Simulation summary

When Sn₄Pb₂STe₅ (P3m1) ([112̄0] axis strained uniaxially by +1.5%) is calculated with PBE0, the theoretical minimum vertical band gap is 1.127 eV.
Experimentally, As2Se3 (phase not stated) has a smallest direct gap of 2.0 eV (single crystal, 300 K, optical absorption). We ran LDA on As2Se3 (C2/m) and found that its theoretical minimum vertical band gap is 0.593 eV.